Relaxed structures from a DFT study of interstitial Cr in ScAl7N8 (Cm)

They can include metastable forms and reference structures, such as a clean host or a free molecule. Learned potentials proposed many of the starting structures, and made any amorphous part.

A periodic cell (Al28CrN32Sc4, charge +4, atomic moments summing to 1.7 μB), relaxed in r2SCAN with forces of up to 0.20 eV/Å left:
65
Lattice="-5.0116 6.3218 5.4805 5.0116 6.3218 -5.4805 -5.0257 6.3218 -5.484" pbc="T T T"
Al 0.194 11.2 -8.199
N -0.473 9.497 -7.565
Al -2.423 12.662 -7.32
N -0.517 12.655 -7.32
Al -3.34 9.495 -7.161
Al -4.893 15.818 -5.555
N -2.952 6.347 -5.498
Al -0.001 6.39 -5.491
N 1.951 6.427 -5.541
Sc 0.008 9.496 -5.513
N 2.107 9.496 -5.518
N -2.953 12.646 -5.499
Al -0.001 12.604 -5.491
Sc -5.02 12.687 -5.475
N -2.998 15.818 -5.494
Sc -5.019 18.95 -5.475
N -3.127 9.497 -5.368
Al -5.089 9.496 -5.302
Al -2.413 14.215 -4.597
Al -2.477 7.909 -4.518
N -0.593 7.861 -4.512
Al 2.547 7.944 -4.543
N -5.616 7.95 -4.478
N -5.616 11.043 -4.478
Al -2.477 11.084 -4.518
N -0.593 11.132 -4.512
N -5.682 14.412 -4.431
N -5.681 17.225 -4.432
Cr -6.591 15.819 -3.454
N -2.966 4.74 -2.768
N 1.988 4.698 -2.779
Al -0.009 4.841 -2.793
Al 0.056 7.916 -2.761
Al 0.056 11.078 -2.761
N -2.966 14.253 -2.767
Al -4.966 7.936 -2.727
N -3.06 7.929 -2.698
N 1.951 7.887 -2.744
Al -4.967 11.057 -2.726
N -3.06 11.065 -2.699
Al -4.818 14.115 -2.719
N -5.629 9.496 -1.965
Al -2.456 6.345 -1.871
N -0.577 6.354 -1.931
Al -7.505 9.496 -1.891
Al -2.455 12.648 -1.872
N -0.576 12.64 -1.931
Al -2.365 3.175 -1.837
N -0.338 3.175 -1.814
Al -2.402 9.497 -1.834
N -0.499 9.497 -1.828
Al -7.434 12.653 -1.838
N -5.529 12.66 -1.839
N -3.061 6.244 -0.06
Sc -5.021 9.496 -0.047
N -2.9 9.497 0.081
Al -2.651 7.766 0.811
Al -2.651 11.227 0.812
Al -2.464 4.727 0.938
N -5.541 7.802 0.936
Al -7.424 11.099 0.883
N -5.54 11.191 0.936
N -3.06 4.785 2.737
Al -5.02 7.83 2.687
N -3.023 7.972 2.7

A periodic cell (Al28CrN32Sc4, charge +4, atomic moments summing to 1.8 μB), relaxed in r2SCAN with forces of up to 0.16 eV/Å left:
65
Lattice="-5.0116 6.3218 5.4805 5.0116 6.3218 -5.4805 -5.0257 6.3218 -5.484" pbc="T T T"
Al 0.143 11.106 -8.19
N -0.731 9.47 -7.566
N -0.548 12.617 -7.352
Al -2.453 12.637 -7.337
Al -2.703 9.471 -7.165
Al -4.691 15.792 -5.624
Al -0.07 6.442 -5.53
N 1.888 6.404 -5.525
Sc -0.042 9.469 -5.531
N 2.032 9.47 -5.501
Al -0.071 12.498 -5.531
N -2.927 12.63 -5.483
Sc -5.038 12.681 -5.462
N -2.77 15.791 -5.497
Sc -5.039 18.901 -5.461
Al -5.041 9.47 -5.409
N -3.101 9.469 -5.389
Al 2.534 7.913 -4.561
N -5.617 7.94 -4.52
Al -2.505 7.892 -4.494
N -0.634 7.855 -4.499
N -5.617 10.999 -4.519
Al -2.505 11.046 -4.494
N -0.634 11.084 -4.5
Al -2.373 14.141 -4.531
N -5.473 14.457 -4.489
N -5.475 17.126 -4.489
Al -4.971 7.895 -2.77
Al 0.031 7.88 -2.757
N 1.931 7.863 -2.753
Al -4.97 11.044 -2.77
Al 0.031 11.06 -2.759
N -2.997 4.719 -2.744
N 1.937 4.694 -2.731
N -3.073 7.909 -2.677
N -3.072 11.03 -2.677
Al -4.867 14.154 -2.708
N -2.996 14.22 -2.743
Al -0.024 4.749 -2.633
Al -7.487 9.471 -1.976
N -5.627 9.47 -2.046
N -0.611 6.33 -1.908
Al -7.464 12.625 -1.856
N -5.558 12.645 -1.871
N -0.609 12.61 -1.908
Al -2.413 3.148 -1.809
N -0.513 3.148 -1.794
Al -2.49 6.327 -1.829
Al -2.414 9.469 -1.783
N -0.486 9.47 -1.816
Al -2.488 12.612 -1.828
Sc -5.282 9.47 -0.105
N -3.124 6.214 -0.045
N -7.939 12.631 -0.003
N -3.023 9.47 0.132
Al -2.478 4.705 0.92
Al -3.291 7.75 0.898
Al -7.385 11.12 0.949
Al -3.288 11.19 0.899
N -5.387 7.738 0.985
N -5.387 11.202 0.985
Cr -1.515 9.467 1.608
N -3.08 4.757 2.728
N -3.074 7.925 2.749
Al -5.035 7.869 2.847

A periodic cell (Al28CrN32Sc4), relaxed in r2SCAN with forces of up to 0.24 eV/Å left:
65
Lattice="-5.0116 6.3218 5.4805 5.0116 6.3218 -5.4805 -5.0257 6.3218 -5.484" pbc="T T T"
Al 0.043 11.06 -8.228
N -0.66 9.497 -7.327
Al -2.418 12.659 -7.329
N -0.521 12.654 -7.331
Al -2.592 9.497 -7.135
Sc -4.982 6.345 -5.502
N -2.894 6.344 -5.497
Al -0.029 6.37 -5.483
N 1.911 6.43 -5.528
Sc 0.043 9.497 -5.468
N 2.128 9.496 -5.496
Sc -4.983 12.648 -5.503
N -2.895 12.649 -5.497
Al -0.029 12.622 -5.483
Al -4.961 15.818 -5.482
N -3.03 15.818 -5.485
Al -5.048 9.497 -5.433
N -3.113 9.497 -5.375
Al -2.449 14.229 -4.564
N -5.639 14.266 -4.552
N -5.639 17.37 -4.552
N -0.598 7.835 -4.481
Al -2.464 7.903 -4.514
Al 2.56 7.943 -4.543
N -5.61 7.998 -4.489
N -5.61 10.995 -4.489
Al -2.465 11.091 -4.514
N -0.598 11.158 -4.481
Cr -6.627 15.818 -3.656
N -3.07 4.726 -2.762
Al 0.056 4.767 -2.755
N -3.07 14.268 -2.762
N 1.985 4.763 -2.747
Al -4.98 7.928 -2.74
N -3.071 7.922 -2.71
Al 0.036 7.893 -2.735
N 1.944 7.902 -2.735
Al -4.981 11.065 -2.74
N -3.072 11.072 -2.711
Al 0.036 11.099 -2.736
Al -4.968 14.256 -2.747
N -0.616 6.317 -1.958
N -0.616 12.676 -1.957
Al -2.501 6.308 -1.872
Al -7.519 9.497 -1.857
N -5.636 9.497 -1.947
N -5.533 12.661 -1.85
Al -2.502 12.685 -1.873
Al -2.422 3.175 -1.845
N -0.487 3.175 -1.837
Al -2.405 9.497 -1.833
N -0.501 9.496 -1.835
Al -7.43 12.656 -1.848
N -3.1 6.241 -0.047
Sc -4.973 9.496 -0.023
N -2.893 9.496 0.009
Al -2.534 7.752 0.826
Al -2.534 11.241 0.825
Al -2.452 4.727 0.937
Al -7.461 11.086 0.916
N -5.566 7.825 0.963
N -5.566 11.168 0.963
N -3.068 4.769 2.745
Al -4.956 7.904 2.726
N -3.026 7.909 2.734

A periodic cell (Al28CrN32Sc4, charge +3, atomic moments summing to 2.6 μB), relaxed in r2SCAN with forces of up to 0.22 eV/Å left:
65
Lattice="-5.0116 6.3218 5.4805 5.0116 6.3218 -5.4805 -5.0257 6.3218 -5.484" pbc="T T T"
Sc -0.031 12.636 -10.941
Al -0.002 11.028 -8.23
Al -2.563 12.635 -7.475
N -0.66 9.471 -7.404
N -0.65 12.635 -7.422
Al -2.532 9.482 -7.319
Al -2.532 15.791 -7.321
Al -0.837 12.638 -5.619
N -2.979 6.313 -5.454
N 2.002 6.313 -5.463
N -3.023 9.457 -5.457
Sc -0.015 9.489 -5.466
N 2.048 9.482 -5.456
Sc -4.975 12.635 -5.479
N -2.796 12.638 -5.503
N -3.024 15.815 -5.46
Al 0.036 6.314 -5.428
Al -4.965 9.476 -5.414
Al -4.966 15.793 -5.413
N -0.598 7.811 -4.485
Al -2.478 7.858 -4.504
Al 2.538 7.914 -4.548
N -5.619 7.998 -4.505
N -5.505 10.968 -4.453
Al -2.542 10.998 -4.471
N -5.508 14.301 -4.453
Al -2.545 14.276 -4.469
N -5.618 17.272 -4.506
N -0.586 11.203 -4.425
N -3.113 4.737 -2.694
N 1.886 4.711 -2.749
Al -0.012 4.776 -2.727
Al -0.012 7.849 -2.728
Al -5.014 7.92 -2.749
N -3.113 7.889 -2.693
N 1.885 7.917 -2.747
Al -4.969 11.041 -2.678
N -3.053 11.027 -2.674
Al -4.972 14.23 -2.678
N -3.057 14.245 -2.674
Al -0.113 10.885 -2.586
N -0.556 12.632 -2.008
N -0.645 6.313 -1.896
N -5.671 9.48 -1.925
Al -2.49 3.203 -1.779
Al -2.549 6.313 -1.778
Al -2.49 9.422 -1.779
N -5.535 12.635 -1.795
Al -2.511 12.638 -1.824
N -0.577 3.249 -1.741
N -0.577 9.375 -1.74
Al -7.419 12.637 -1.739
Sc -5.029 9.461 0.013
N -2.966 9.467 0.024
N -2.895 6.314 0.143
Al -2.33 4.65 0.925
Al -2.333 7.979 0.929
Al -2.473 11.034 0.931
Al -7.488 11.091 0.978
N -5.608 11.138 0.996
N -5.599 7.75 1.056
Cr -4.201 6.314 1.669
N -3.149 4.803 2.716
N -3.149 7.828 2.718
Al -5.12 8.059 2.895

A periodic cell (Al28CrN32Sc4, charge +4, net moment 2 μB), relaxed in HSE06 with forces of up to 0.11 eV/Å left:
65
Lattice="-5.0116 6.3218 5.4805 5.0116 6.3218 -5.4805 -5.0257 6.3218 -5.484" pbc="T T T"
Al 0.082 11.094 -8.226
N -0.728 9.445 -7.562
N -0.56 12.623 -7.377
Al -2.457 12.664 -7.341
Al -2.72 9.519 -7.156
Al -0.101 12.498 -5.562
Al -4.742 15.854 -5.627
Al -0.001 6.384 -5.47
N 1.95 6.406 -5.525
Sc -0.032 9.47 -5.54
N 2.039 9.486 -5.52
Sc -5.012 12.678 -5.484
N -2.914 12.651 -5.484
N -2.85 15.82 -5.506
Sc -5.036 18.925 -5.461
Al -5.036 9.491 -5.413
N -3.092 9.487 -5.383
Al 2.549 7.953 -4.56
Al -2.373 14.196 -4.567
Al -2.487 7.89 -4.507
N -0.605 7.855 -4.515
N -5.605 7.961 -4.522
N -5.605 11.025 -4.521
Al -2.493 11.065 -4.49
N -0.624 11.087 -4.512
N -5.391 14.461 -4.46
N -5.693 17.154 -4.506
N -3.061 4.723 -2.769
N 1.962 4.722 -2.753
Al -4.969 7.918 -2.763
Al 0.039 7.889 -2.765
N 1.941 7.891 -2.756
Al -4.965 11.047 -2.765
Al 0.053 11.081 -2.774
N -2.952 14.239 -2.754
Al 0.023 4.783 -2.725
N -3.066 7.915 -2.69
N -3.059 11.04 -2.674
Al -4.804 14.134 -2.645
N -5.612 9.485 -2.001
Al -2.494 6.316 -1.859
N -0.6 6.336 -1.912
Al -7.478 9.491 -1.945
Al -2.453 12.628 -1.851
N -0.574 12.634 -1.917
Al -2.396 3.189 -1.828
N -0.479 3.185 -1.812
Al -2.397 9.464 -1.807
N -0.484 9.489 -1.833
Al -7.437 12.635 -1.848
N -5.522 12.639 -1.836
N -3.138 6.206 -0.072
Sc -5.144 9.579 -0.076
N -7.983 12.657 -0.023
N -2.943 9.441 0.142
Al -2.471 4.718 0.913
Al -3.363 7.728 0.86
N -5.364 7.785 0.948
Al -7.419 11.132 0.93
Al -2.666 11.227 0.882
N -5.54 11.213 0.987
Cr -1.542 9.232 1.663
N -3.06 4.775 2.722
N -3.018 7.952 2.702
Al -5.034 7.901 2.831

A periodic cell (Al28CrN32Sc4, charge +3, net moment 3 μB), relaxed in HSE06:
65
Lattice="-5.0116 6.3218 5.4805 5.0116 6.3218 -5.4805 -5.0257 6.3218 -5.484" pbc="T T T"
Al 0.074 11.08 -8.226
N -0.697 9.448 -7.507
N -0.554 12.625 -7.374
Al -2.449 12.651 -7.345
Al -2.684 9.502 -7.115
Al -0.097 12.504 -5.553
Al -4.788 15.804 -5.569
Al -0.01 6.389 -5.483
N 1.939 6.425 -5.534
Sc -0.003 9.469 -5.53
N 2.064 9.489 -5.514
N -2.899 12.644 -5.492
Sc -5.017 12.697 -5.474
N -2.86 15.821 -5.508
Sc -5.019 18.919 -5.466
Al -5.044 9.494 -5.412
N -3.102 9.486 -5.36
Al 2.557 7.952 -4.558
Al -2.387 14.198 -4.568
Al -2.481 7.887 -4.502
N -0.603 7.855 -4.51
N -5.6 7.956 -4.523
N -5.604 11.023 -4.516
Al -2.488 11.07 -4.488
N -0.619 11.087 -4.505
N -5.414 14.412 -4.472
N -5.69 17.189 -4.509
N -3.06 4.721 -2.771
N 1.983 4.69 -2.773
Al -4.97 7.916 -2.763
Al 0.036 7.886 -2.758
N 1.942 7.882 -2.756
Al -4.967 11.054 -2.764
Al 0.05 11.074 -2.761
N -2.943 14.242 -2.751
Al 0.035 4.773 -2.732
N -3.066 7.909 -2.694
N -3.059 11.046 -2.678
Al -4.82 14.165 -2.712
N -5.62 9.485 -2.008
Al -2.488 6.309 -1.864
N -0.595 6.326 -1.923
Al -7.49 9.489 -1.933
Al -7.428 12.642 -1.857
Al -2.458 12.641 -1.859
N -0.577 12.632 -1.916
Al -2.394 3.184 -1.833
N -0.479 3.185 -1.813
Al -2.403 9.464 -1.805
N -0.483 9.484 -1.825
N -5.517 12.65 -1.846
N -3.141 6.199 -0.076
Sc -5.144 9.569 -0.078
N -7.965 12.659 -0.026
N -2.981 9.462 0.081
Al -3.306 7.74 0.843
Al -2.658 11.235 0.834
Al -2.462 4.722 0.918
N -5.362 7.784 0.947
Al -7.422 11.124 0.925
N -5.54 11.213 0.982
Cr -1.651 9.311 1.722
N -3.061 4.774 2.723
N -3.04 7.948 2.72
Al -5.024 7.898 2.824

A periodic cell (Al28CrN32Sc4, charge +2, net moment 2 μB), relaxed in HSE06:
65
Lattice="-5.0116 6.3218 5.4805 5.0116 6.3218 -5.4805 -5.0257 6.3218 -5.484" pbc="T T T"
Al 0.091 11.125 -8.203
N -0.66 9.496 -7.455
Al -2.427 12.668 -7.327
N -0.525 12.662 -7.321
Al -2.686 9.495 -7.118
Sc -4.996 6.325 -5.486
N -2.932 6.345 -5.494
Al -0.023 6.377 -5.481
N 1.927 6.458 -5.548
Sc 0.01 9.497 -5.51
N 2.08 9.497 -5.516
N -2.933 12.648 -5.495
Al -0.023 12.616 -5.481
Sc -4.997 12.669 -5.486
Al -4.929 15.819 -5.528
N -3.008 15.818 -5.489
Al -5.04 9.497 -5.419
N -3.093 9.497 -5.356
Al -2.428 14.225 -4.573
Al -2.468 7.896 -4.497
N -0.593 7.858 -4.503
N -5.6 7.98 -4.499
Al 2.559 7.966 -4.548
N -5.6 11.013 -4.499
Al -2.468 11.097 -4.497
N -0.593 11.136 -4.503
N -5.646 14.338 -4.498
N -5.646 17.299 -4.499
N -3.044 4.732 -2.769
N 1.989 4.744 -2.769
Al 0.045 7.898 -2.75
Al 0.045 11.095 -2.75
N -3.043 14.261 -2.769
Al 0.042 4.773 -2.749
Al -4.977 7.939 -2.737
N -3.065 7.924 -2.69
N 1.951 7.901 -2.744
Al -4.977 11.054 -2.737
N -3.065 11.069 -2.691
Al -4.919 14.189 -2.721
Al -2.477 6.31 -1.882
N -0.589 6.328 -1.933
Al -7.507 9.497 -1.871
N -5.624 9.496 -1.94
Al -2.476 12.683 -1.882
N -0.589 12.664 -1.933
Al -2.402 3.175 -1.849
N -0.468 3.175 -1.826
Al -2.404 9.497 -1.82
N -0.501 9.496 -1.836
Al -7.439 12.646 -1.846
N -5.537 12.653 -1.841
N -3.084 6.214 -0.067
Sc -4.999 9.497 -0.019
N -2.896 9.498 0.07
Al -2.597 7.698 0.825
Al -2.598 11.296 0.823
Al -2.452 4.705 0.933
Al -7.439 11.09 0.908
N -5.547 7.818 0.962
N -5.546 11.175 0.962
Cr -1.706 9.496 1.836
N -3.061 4.77 2.737
Al -4.97 7.897 2.731
N -3.024 7.927 2.713

A periodic cell (Al28CrN32Sc4, charge +1, net moment 1 μB), relaxed in HSE06:
65
Lattice="-5.0116 6.3218 5.4805 5.0116 6.3218 -5.4805 -5.0257 6.3218 -5.484" pbc="T T T"
Al 0.05 11.087 -8.211
N -0.643 9.481 -7.396
Al -2.435 12.648 -7.332
N -0.532 12.65 -7.327
Al -2.636 9.481 -7.129
Al -0.025 6.352 -5.484
N 1.925 6.421 -5.54
Sc 0.022 9.481 -5.496
N 2.089 9.481 -5.51
Sc -4.996 12.646 -5.499
N -2.932 12.636 -5.5
Al -0.025 12.611 -5.484
Al -4.951 15.803 -5.533
N -3.022 15.803 -5.496
Al -5.045 9.481 -5.435
N -3.099 9.481 -5.368
Al 2.554 7.939 -4.55
Al -2.448 14.212 -4.571
N -0.597 7.83 -4.505
Al -2.471 7.879 -4.513
N -5.608 7.97 -4.505
N -5.608 10.992 -4.505
Al -2.471 11.084 -4.513
N -0.597 11.132 -4.505
N -5.624 14.296 -4.531
N -5.624 17.31 -4.531
N -3.067 4.715 -2.767
N 1.978 4.741 -2.754
Al 0.045 4.756 -2.755
Al 0.034 7.878 -2.753
Al 0.034 11.084 -2.753
N -3.067 14.247 -2.767
Al -4.985 7.921 -2.747
N -3.075 7.904 -2.712
N 1.941 7.887 -2.745
Al -4.985 11.042 -2.747
N -3.075 11.058 -2.712
Al -4.961 14.197 -2.73
N -5.634 9.481 -1.95
Al -2.421 3.159 -1.853
Al -2.494 6.294 -1.884
N -0.606 6.309 -1.946
Al -7.517 9.481 -1.873
N -0.512 9.481 -1.854
Al -7.446 12.636 -1.851
Al -2.494 12.668 -1.884
N -0.606 12.653 -1.946
N -0.489 3.159 -1.836
Al -2.42 9.481 -1.839
N -5.544 12.634 -1.847
N -3.087 6.22 -0.059
Sc -5.001 9.481 -0.028
N -2.919 9.481 0.008
Sc -10.008 12.639 -0.019
N -7.943 12.648 -0.019
Al -2.57 7.729 0.815
Al -2.57 11.233 0.815
Al -2.457 4.702 0.93
Al -7.459 11.072 0.91
N -5.566 7.809 0.96
N -5.566 11.153 0.96
Cr -1.685 9.481 1.825
N -3.07 4.753 2.735
Al -4.967 7.885 2.725
N -3.034 7.899 2.727

A periodic cell (Al28CrN32Sc4, charge -1, net moment 3 μB), relaxed in HSE06 with forces of up to 0.14 eV/Å left:
65
Lattice="-5.0116 6.3218 5.4805 5.0116 6.3218 -5.4805 -5.0257 6.3218 -5.484" pbc="T T T"
Al 0.014 11.037 -8.099
N -0.645 9.476 -7.364
Al -2.509 9.491 -7.316
Al -2.454 12.641 -7.317
N -0.56 12.639 -7.275
Sc 0.071 9.236 -5.472
Al -4.995 9.512 -5.451
N -3.092 9.536 -5.499
N -2.905 12.641 -5.483
N -3.078 15.753 -5.495
N -2.877 6.327 -5.425
N 2.161 9.462 -5.446
Sc -4.97 12.643 -5.413
Al -4.982 15.771 -5.438
Al -0.904 6.352 -5.062
Al -2.383 11.048 -4.593
N -0.504 11.071 -4.573
Al -2.386 14.23 -4.592
Al 2.687 7.905 -4.537
N -5.58 10.973 -4.486
N -5.576 14.31 -4.475
N -5.417 8.027 -4.422
Al -2.754 8.031 -4.404
N -5.415 17.254 -4.418
N -0.926 7.983 -4.223
N 1.946 4.759 -2.754
N 1.944 7.881 -2.755
N -2.984 11.037 -2.775
Al 0.102 11.014 -2.811
N -2.981 14.24 -2.776
Al 0.018 4.749 -2.67
Al 0.014 7.898 -2.66
Al -4.976 11.018 -2.726
Al -4.973 14.255 -2.706
N -3.13 4.717 -2.572
Al -5.007 7.92 -2.618
N -3.145 7.922 -2.558
Al -2.173 12.64 -2.056
N -0.354 12.641 -2.07
N -5.68 12.629 -1.981
N -0.594 6.321 -1.851
N -5.657 9.485 -1.885
Al -7.543 12.64 -1.89
Al -2.398 3.136 -1.792
N -0.492 3.132 -1.791
Al -2.495 6.32 -1.77
Al -7.522 9.471 -1.839
Al -2.397 9.499 -1.789
N -0.49 9.512 -1.774
Cr -4.089 12.625 -0.837
N -2.288 12.634 -0.052
Al -4.954 6.315 0.038
N -2.863 9.505 0.039
Sc -4.951 9.697 0.011
Sc -0.105 12.639 -0.008
N -3.004 6.321 0.066
N -5.517 7.885 0.908
Al -2.429 4.718 0.951
Al -2.426 7.923 0.952
Al -2.311 11.049 0.954
Al -7.736 10.945 1.066
N -5.901 11.017 1.224
N -3.045 4.707 2.74
Al -4.907 7.944 2.67
N -3.042 7.931 2.741

A periodic cell (Al28CrN32Sc4, charge -4), relaxed in HSE06:
65
Lattice="-5.0116 6.3218 5.4805 5.0116 6.3218 -5.4805 -5.0257 6.3218 -5.484" pbc="T T T"
N -1.336 11.913 -9.123
Al 0.136 11.267 -8.138
Al -2.534 9.488 -7.584
N -0.559 9.585 -7.523
Al -2.263 12.536 -7.508
Al 2.509 9.441 -7.254
N -0.297 12.855 -7.08
Al -4.704 15.731 -5.78
Sc -0.068 9.459 -5.569
N -2.814 12.591 -5.554
N -2.775 15.661 -5.605
Al -4.932 9.449 -5.513
N -2.979 9.455 -5.528
N 2.022 9.442 -5.438
Sc -5.177 18.635 -5.311
N -5.446 14.234 -4.713
Al -2.51 7.848 -4.588
N -0.632 7.767 -4.599
Al 2.614 7.814 -4.566
N -5.538 7.995 -4.564
N -5.567 10.965 -4.582
Al -2.416 11.043 -4.602
Al -2.411 14.116 -4.572
N -0.532 11.129 -4.499
Cr -6.042 16.179 -4.119
Al 0.049 7.804 -2.872
Al -4.971 14.282 -2.883
N 1.969 7.845 -2.784
Al -4.934 7.949 -2.791
N -3.049 7.963 -2.755
N -3.065 11.042 -2.782
Al -4.968 11.077 -2.828
N -3.078 14.21 -2.759
Al -0.251 4.727 -2.711
Al 0.037 11.042 -2.731
N -2.944 4.761 -2.598
N 1.546 4.777 -2.497
N -0.485 9.375 -2.053
N -0.715 6.378 -1.989
Al -7.42 9.416 -1.965
N -5.572 9.527 -2.032
N -0.681 12.548 -1.863
N -5.601 12.667 -1.934
N -0.631 3.084 -1.792
Al -2.538 6.409 -1.766
Al -2.381 9.505 -1.805
Al -7.526 12.59 -1.797
Al -2.544 12.602 -1.845
Sc 0.142 6.268 -0.161
Al -5.112 12.608 -0.07
N -3.21 12.662 -0.068
Sc -5.075 9.405 -0.041
N -2.978 9.507 0.018
N -8.015 12.579 0.015
N -2.973 6.347 0.118
Al -4.895 6.356 0.166
Al -2.427 4.707 0.923
Al -7.672 10.974 0.949
N -5.659 11.095 0.929
N -5.566 7.801 1.106
Al -2.423 7.962 1.076
Al -2.852 11.174 1.126
N -3.054 4.7 2.744
Al -5.049 7.807 2.87
N -3.197 7.754 2.85

A periodic cell (Al28CrN32Sc4, charge +6), relaxed in HSE06 with forces of up to 0.35 eV/Å left:
65
Lattice="-5.0116 6.3218 5.4805 5.0116 6.3218 -5.4805 -5.0257 6.3218 -5.484" pbc="T T T"
Al 0.165 11.139 -8.126
N -0.758 9.47 -7.652
Al -2.469 12.648 -7.326
N -0.557 12.622 -7.347
Al -2.789 9.47 -7.197
Al -4.602 15.792 -5.729
Al -0.06 6.441 -5.525
N 1.905 6.383 -5.516
Sc -0.09 9.47 -5.533
N 1.983 9.47 -5.513
Al -0.061 12.498 -5.526
N -2.96 12.641 -5.475
N -2.75 15.792 -5.492
Al -5.039 9.47 -5.4
N -3.088 9.47 -5.402
Al 2.52 7.919 -4.567
N -5.622 7.941 -4.521
Al -2.514 7.891 -4.494
N -0.638 7.855 -4.51
N -5.622 10.999 -4.521
Al -2.514 11.049 -4.494
N -0.638 11.084 -4.51
Al -2.359 14.126 -4.53
N -5.528 14.505 -4.503
N -5.528 17.078 -4.503
Cr -6.393 15.791 -3.92
N -3.009 4.719 -2.755
Al -4.966 7.905 -2.772
Al 0.036 7.867 -2.775
N 1.932 7.864 -2.755
Al -4.966 11.034 -2.771
Al 0.037 11.073 -2.775
N -3.009 14.22 -2.755
N 1.931 4.707 -2.712
N -3.072 7.917 -2.671
N -3.072 11.023 -2.671
Al -0.041 4.75 -2.627
Al -4.846 14.122 -2.645
Al -7.463 9.469 -2.012
N -5.61 9.47 -2.025
N -0.612 6.33 -1.899
N -5.568 12.639 -1.866
N -0.612 12.61 -1.899
Al -2.417 3.148 -1.8
N -0.515 3.148 -1.788
Al -2.491 6.344 -1.824
Al -2.396 9.47 -1.801
N -0.48 9.47 -1.829
Al -7.48 12.614 -1.846
Al -2.49 12.596 -1.824
Sc -5.277 9.47 -0.096
N -3.107 6.234 -0.036
Sc -0.025 6.326 0.013
N -7.972 12.62 0.006
Sc -0.026 12.614 0.013
N -2.908 9.47 0.211
Al -2.492 4.699 0.914
Al -3.305 7.749 0.938
Al -3.304 11.19 0.939
N -5.371 7.745 0.981
Al -7.37 11.136 0.95
N -5.371 11.194 0.981
N -3.08 4.753 2.726
N -3.079 7.911 2.768
Al -5.052 7.869 2.853

A periodic cell (Al28CrN32Sc4, charge -3, net moment 1 μB), relaxed in HSE06:
65
Lattice="-5.0116 6.3218 5.4805 5.0116 6.3218 -5.4805 -5.0257 6.3218 -5.484" pbc="T T T"
Al -0.029 11.051 -8.098
N -0.643 9.475 -7.369
Al -2.495 9.478 -7.309
Al -2.46 12.641 -7.286
N -0.578 12.641 -7.246
Sc 0.073 9.112 -5.478
N -3.092 9.497 -5.491
N 2.158 9.479 -5.465
N -2.903 12.641 -5.451
N -3.091 15.786 -5.49
N -2.919 6.32 -5.444
Al -5.008 9.446 -5.443
Al -5.006 15.837 -5.442
Sc -4.974 12.642 -5.341
Al -0.59 6.322 -4.759
Al 2.543 7.844 -4.598
Al -2.361 11.017 -4.601
N -0.487 11.05 -4.589
Al -2.361 14.265 -4.6
N -5.576 10.915 -4.525
N -5.575 14.368 -4.525
N -5.486 7.989 -4.409
Al -2.746 7.958 -4.42
N -5.485 17.294 -4.409
N -0.97 8.009 -4.1
Al -4.952 10.98 -2.771
N -2.977 11.022 -2.795
Al 0.126 11.023 -2.832
Al -4.954 14.303 -2.769
N -2.978 14.259 -2.794
N 1.961 4.753 -2.709
N 1.962 7.887 -2.707
N -3.178 4.737 -2.559
Al 0.044 4.73 -2.603
Al -5.041 7.911 -2.618
N -3.179 7.902 -2.558
Al 0.044 7.91 -2.603
N -5.592 12.64 -2.255
Al -2.172 12.64 -2.083
N -0.355 12.641 -2.133
N -5.654 9.488 -1.888
Al -7.416 12.641 -1.85
N -0.484 3.093 -1.77
Al -2.398 3.156 -1.805
Al -2.504 6.32 -1.759
N -0.583 6.32 -1.792
Al -7.506 9.484 -1.828
Al -2.398 9.482 -1.805
N -0.483 9.546 -1.769
Cr -4.177 12.646 -0.905
N -2.259 12.64 -0.2
N -2.855 9.482 0.016
Sc -4.939 9.847 0.003
Sc -0.148 12.642 -0.042
Al -4.952 6.319 0.052
N -2.995 6.32 0.081
Al -2.422 4.702 0.949
N -5.499 7.911 0.892
Al -2.422 7.937 0.949
Al -2.464 11.115 0.882
Al -7.756 11.004 1.06
N -5.98 10.955 1.378
Al -4.886 7.938 2.649
N -3.017 4.716 2.748
N -3.017 7.923 2.748

A periodic cell (Al28CrN32Sc4, charge +5, net moment 1 μB), relaxed in HSE06 with forces of up to 0.23 eV/Å left:
65
Lattice="-5.0116 6.3218 5.4805 5.0116 6.3218 -5.4805 -5.0257 6.3218 -5.484" pbc="T T T"
Sc -0.046 12.605 -10.926
Al 0.085 11.094 -8.217
N -0.74 9.434 -7.601
N -0.565 12.62 -7.382
Al -2.463 12.683 -7.338
Al -2.736 9.558 -7.176
Al -4.723 15.907 -5.67
Al -0.107 12.495 -5.568
Al 0.01 6.38 -5.46
N 1.964 6.388 -5.516
Sc -0.055 9.475 -5.535
N 2.019 9.481 -5.524
N -2.919 12.657 -5.478
N -2.865 15.817 -5.497
Al -5.028 9.484 -5.414
N -3.082 9.49 -5.396
Al 2.543 7.953 -4.561
Al -2.366 14.192 -4.567
Al -2.492 7.892 -4.512
N -0.607 7.852 -4.519
N -5.607 7.963 -4.521
N -5.607 11.014 -4.521
Al -2.495 11.065 -4.488
N -0.628 11.092 -4.511
N -5.419 14.439 -4.453
N -5.727 17.105 -4.478
Cr -6.506 15.468 -3.862
N -3.064 4.724 -2.772
Al -4.97 7.92 -2.762
Al 0.042 7.89 -2.772
N 1.939 7.904 -2.757
Al -4.96 11.042 -2.766
Al 0.062 11.095 -2.783
N -2.943 14.238 -2.753
Al 0.01 4.792 -2.723
N 1.933 4.762 -2.729
N -3.068 7.922 -2.691
N -3.056 11.039 -2.669
Al -4.768 14.128 -2.568
Al -7.473 9.497 -1.953
N -5.611 9.486 -1.995
Al -2.504 6.322 -1.861
N -0.614 6.344 -1.917
N -0.557 12.644 -1.912
Al -2.394 3.197 -1.822
N -0.477 3.191 -1.811
Al -2.389 9.465 -1.82
N -0.482 9.495 -1.84
Al -7.428 12.636 -1.839
N -5.517 12.634 -1.83
Al -2.439 12.617 -1.843
N -3.143 6.201 -0.075
Sc -5.131 9.583 -0.078
Sc 0.019 6.311 -0.028
N -7.999 12.655 -0.024
N -2.9 9.421 0.175
Al -2.478 4.713 0.907
Al -3.388 7.715 0.852
N -5.364 7.788 0.946
Al -7.418 11.138 0.932
Al -2.692 11.214 0.924
N -5.538 11.207 0.984
N -3.054 4.788 2.721
N -2.966 7.997 2.663
Al -5.048 7.916 2.828
